Computed values

Formula	Case	Functional	Result
third activated complex of the reaction in which an aqueous H2PO4⁻ ion breaks the zirconium–oxygen bond of the ZrO2 model compound Zr(OH)3-OZr(OH)3	3 further explicit waters, etchant at 1 mol/L, a path on which the metal first binds the new group; at this point: Zr-O breaks	B3LYP-D4/C-PCM	zirconium–oxygen separation along the bond to the leaving group 2.939 Å; imaginary-mode frequency νi (magnitude) 62 cm^-1
the second intermediate in the aqueous cleavage of the Zr-O bond of Zr(OH)3-OZr(OH)3 (a cluster model of ZrO2) by F⁻	2 further explicit waters, etchant at 1 mol/L, a path on which the metal first binds the new group; at this point: with the bond whole and a new group other than water on the metal	B3LYP-D4/C-PCM	zirconium–oxygen separation along the bond to the leaving group 2.186 Å; internuclear separation R(Zr–F) of the new bond 2.041 Å; angle between the newly bound group and the leaving group at the reaction center 84 deg